Compound; Space group; Case; Functional; Remark; Surface energy [J m⁻²]
intermetallic TiMo; Pmmn, orthorhombic; (100) surface plane, 6.6 Å slab; DFT (PBEsol); -; 2.51
intermetallic SrRhSn; P4/nmm, tetragonal; (100) surface plane, 11.2 Å slab; PET-OMAD-S (machine-learned potential); -; 0.74
intermetallic HfNbSn; I4/mmm, tetragonal; (100) surface plane, 4.0 Å slab; DFT (PBEsol); -; 2.02
intermetallic LaCo2Ga5; Immm, orthorhombic; (010) surface plane, 17.1 Å slab; HSE06 hybrid DFT; doubtful: it includes the strain energy of another functional's geometry; 1.33